Computed values

V_O near the a-HfO$_{2}$/a-InGa$_{3}$Zn$_{2}$O$_{8}$ interface, 2.5 Å into the amorphous InGa3Zn2O8 from interface 1, at a site bonded to 2 Ga + 1 In, Fermi level at the VBM of amorphous InGa3Zn2O8, against O2 molecules
functional: r²SCAN
remark: one site in one model; includes a wider rearrangement of the stack; a lower structure may be missing; not checked against measurements
E$_{f}$ (q = +2): -0.38 eV

bare Mo(110) surface, inhibitor layer of aniline (bound by aniline → C6H6N* + ½ H2), 1.54 nm² cell
functional: optB88-vdW//r²SCAN+rVV10
remark: r2SCAN+rVV10 missed its lab check on layers' densities and losses; its electronic state is in doubt
coverage-dependent reaction energy per added molecule (2.6 to 3.3 molecules per nm²): -0.27 eV